formula  symmetry  method  remark  ΔHf [eV per atom]  experiment
HfNbSn  I4/mmm  r2SCAN  -  -0.35  -
Sb2Sr  P21/m  PBEsol  -  -0.70  -
Al5Ir4Pt  P4/mmm  r2SCAN+SOC  doubtful: it includes the strain energy of another functional's geometry  -0.99  -
S3Se2TeW3  Cm  vdW-DF  doubtful: it includes the strain energy of another functional's geometry  -0.54  -
CaMgP4Si2  I-4  PET-OMat-S (machine-learned potential)  -  -0.51  -
MgYCu  P-62m  PET-MAD-S 1.6 (machine-learned potential)  -  -0.23  -
Pd4Ti  I4/m  r2SCAN+SOC  -  -0.49  -
Sc4Pd2AgIn  R-3m  r2SCAN  -  -0.65  -
Ge2Ru7Si5  P4/mmm  PBEsol  -  -0.59  -
Hf2ScZr4  R-3m  r2SCAN+SOC  doubtful: it includes the strain energy of another functional's geometry  0.01  -
Mg3Ag2Ga4Al2  P-3m1  PBEsol  -  -0.10  -
Ni9Ti2Zr4  Cm  r2SCAN  -  -0.28  -
GaMnNiRu  F-43m  OFR2  doubtful: it includes the strain energy of another functional's geometry  -0.26  -
PtPd2Au  C2/m  HSE06  doubtful: it includes the strain energy of another functional's geometry  -0.05  -
Cd2Mg2S5Zn  Cm  r2SCAN+SOC  doubtful: it includes the strain energy of another functional's geometry  -1.19  -
CsRbTlBi  Imm2  PBEsol  -  -0.30  -
NbTa4W  P4/mmm  HSE06  doubtful: it includes the strain energy of another functional's geometry  -0.04  -
Nb2Pt2S6SeTe  Cm  PET-OMAD-S (machine-learned potential)  doubtful: it includes the strain energy of another functional's geometry  -0.63  -
O3PtSr  R-3  r2SCAN  -  -1.62  -
Ga3InO16V4  C2  SCAN+rVV10  doubtful: it includes the strain energy of another functional's geometry  -2.36  -
Al2CNTa4  P-3m1  PBEsol  -  -0.66  -
AuCoCu4Sn6  C2/m  SevenNet-0 (machine-learned potential)  -  -0.07  -
NpO5Se  P21/m  rVV10  -  -2.04  -
C7Mo2W5  P-6m2  LDA  -  -0.27  -
CTiV  R3m  PBEsol  -  -0.58  -
Ag3Co4Ir  P3m1  r2SCAN  -  0.18  -
AlFe2  I4/mmm  N12  doubtful: it includes the strain energy of another functional's geometry  -0.24  -
AsAuS4  P-1  r2SCAN  doubtful: it includes the strain energy of another functional's geometry  -0.05  -
Al4CuPt  C2/m  PBEsol  -  -0.53  -
CdMg3S3Te3Zn2  Pm  PBEsol  -  -0.78  -
As2Sb2SeTe2  P21/m  rVV10  -  -0.05  -
vacancy-ordered double perovskite Cl6Rb2Sn  -  r2SCAN+D3(BJ)-ATM  -  -1.82  formation enthalpy -1529 kJ/mol, or -1.761 eV/atom (single crystal, 298 K)